DFT results

We ran DFT-r2SCAN on the (010) facet of La4Br5Cl (C2/m) (8.0 Å film) and found that its surface formation energy is 0.52 J/m².

We ran r2SCAN+D4 on the (11-20) facet of SrLaZn2Si2 (P-3m1) (6.3 Å film) and found that its surface formation energy is 1.31 J/m².

We ran DFT-r2SCAN on the (101) facet of gamma-CuTi-type TiAg (10.8 Å film) and found that its surface formation energy is 1.83 J/m².

We ran DFT (LDA) on the (100) surface of TiMo6 (Fmmm) (6.3 Å film) (remark: doubtful: it includes the strain energy of another functional's geometry) and found that its surface formation energy is 3.63 J/m².

We ran DFT-PBEsol on the (110) surface of TiFeCoGa (F-43m) (4.1 Å film) and found that its surface formation energy is 2.40 J/m².

When the (11-20) surface of TaMo3C2N2 (P-6m2) (7.2 Å film) is calculated with DFT-HSE06 (remark: doubtful: it includes the strain energy of another functional's geometry), the surface formation energy is 3.23 J/m².

When the (100) facet of lithium orthoniobate (Li3NbO4) (I4/mmm) (10.2 Å film) is calculated with DFT-r2SCAN, the surface formation energy is 0.64 J/m².

We ran DFT-HSE06 on the (001) facet of TiCuSb (I4/mmm) (13.4 Å film) (remark: doubtful: it includes the strain energy of another functional's geometry) and found that its surface formation energy is 0.88 J/m².

We ran DFT-r2SCAN on the (100) facet of orthorhombic silver aluminate (10.7 Å film) and found that its surface formation energy is 1.28 J/m².

When the (001) facet of ScGaO3 (C2/c) (10.6 Å film) is calculated with TM (remark: doubtful: it includes the strain energy of another functional's geometry), the surface formation energy is 1.48 J/m².

We ran SevenNet-0 (machine-learned potential) on the (100) facet of Y3ZnN (Cmcm) (5.3 Å film) and found that its surface formation energy is 0.86 J/m².

We ran vdW-DF on the (100) facet of BaNi3Ga2 (P-1) (8.2 Å film) (remark: doubtful: it includes the strain energy of another functional's geometry) and found that its surface formation energy is 1.11 J/m².

We ran vdW-DF-cx on the (010) surface of AgCuNiSn (Ama2) (8.9 Å film) (remark: doubtful: it includes the strain energy of another functional's geometry) and found that its surface formation energy is 1.14 J/m².

When the (11-20) surface of CoAg2Al2 (R3m) (4.2 Å film) is calculated with MACE-MPA-0 (machine-learned potential), the surface formation energy is 1.04 J/m².

When the (11-20) facet of Hf4AlC2Te (P-6m2) (8.4 Å film) is calculated with DFT-r2SCAN, the surface formation energy is 1.85 J/m².

We ran r2SCAN+SOC on the (110) facet of chalcopyrite zinc tin nitride (6.7 Å film) and found that its surface formation energy is 1.67 J/m².

When the (010) surface of Ti6RuCu5 (Cmm2) (13.1 Å film) is calculated with DFT-r2SCAN, the surface formation energy is 1.84 J/m².

When the (11-20) facet of InAl3As2Sb2 (R3m) (8.5 Å film) is calculated with DFT-PBEsol, the surface formation energy is 0.59 J/m².

We ran DFT-HSE06 on the (100) facet of Fe4ZnGa (C2/m) (10.5 Å film) (remark: doubtful: it includes the strain energy of another functional's geometry) and found that its surface formation energy is 1.96 J/m².

We ran SCAN+rVV10 on the (110) facet of Ga3As2Sb (Cmc2_1) (12.1 Å film) (remark: doubtful: it includes the strain energy of another functional's geometry) and found that its surface formation energy is 0.64 J/m².

We ran PET-OMAD-S (machine-learned potential) on the (101) facet of Ta2Sn (I4/mmm) (9.8 Å film) and found that its surface formation energy is 2.31 J/m².

When the (010) facet of wolframite-type magnesium molybdate (P2/c) (5.7 Å film) is calculated with DFT-PBEsol, the surface formation energy is 0.50 J/m².

We ran SevenNet-l3i5 (machine-learned potential) on the (100) surface of HfCrSi (Pnma) (13.3 Å film) and found that its surface formation energy is 2.64 J/m².

When the (001) facet of Ga2Al3N5 (C2/m) (9.2 Å film) is calculated with DFT-r2SCAN, the surface formation energy is 2.10 J/m².

When the (100) facet of SrAu3Si2 (C2/m) (14.6 Å film) is calculated with r2SCAN+D3(BJ)-ATM+SOC (remark: doubtful: it includes the strain energy of another functional's geometry), the surface formation energy is 1.06 J/m².

We ran PET-MAD-S 1.6 (machine-learned potential) on the (10-10) facet of Mg3RhAl3Si2 (P-62m) (11.6 Å film) and found that its surface formation energy is 1.13 J/m².

We ran MACE-MPA-0 (machine-learned potential) on the (110) facet of WFePt2 (P4/mmm) (7.7 Å film) and found that its surface formation energy is 2.27 J/m².

When the (11-20) facet of Cd2Zn3STe4 (R3m) (6.5 Å film) is calculated with DFT (LDA) (remark: doubtful: it includes the strain energy of another functional's geometry), the surface formation energy is 0.32 J/m².

When the (100) facet of RbKBi2O4 (C2) (9.8 Å film) is calculated with HISS+SOC (remark: doubtful: it includes the strain energy of another functional's geometry), the surface formation energy is 0.40 J/m².

We ran vdW-DF2 on the (11-20) facet of SrCaZn2Sn2 (P3m1) (4.7 Å film) (remark: doubtful: it includes the strain energy of another functional's geometry) and found that its surface formation energy is 0.73 J/m².

We ran DFT-HSE06 on the (111) facet of Mg2Rh6C (Fm-3m) (18.1 Å film) (remark: doubtful: it includes the strain energy of another functional's geometry) and found that its surface formation energy is 1.94 J/m².

We ran PET-OMat-S (machine-learned potential) on the (001) surface of Fe2Ni (Pnma) (11.3 Å film) and found that its surface formation energy is 2.44 J/m².